First-principles data

trigonal Bi$_5$SbTe$_6$ [P3m1], neutral Te vacancy defect (site 3 of 6), 36-atom cell, from the pure elements by r2SCAN+D3(BJ) (remark: doubtful: it includes the strain energy of another functional's geometry) => formation energy 1.88 eV
monoclinic GeSiO$_4$ [P2$_1$], neutral O vacancy defect (site 2 of 4), 24-atom cell, from the pure elements by GGA-PBEsol => formation energy 3.05 eV
hexagonal SrPtAs [P6$_3$/mmc], neutral Pt vacancy defect, 24-atom cell, from the pure elements by SevenNet-l3i5 (machine-learned potential) => formation energy 0.92 eV
SrAgAs [P63/mmc], neutral H interstitial, 24-atom cell, from the pure elements by r²SCAN (remark: doubtful) => formation energy 0.82 eV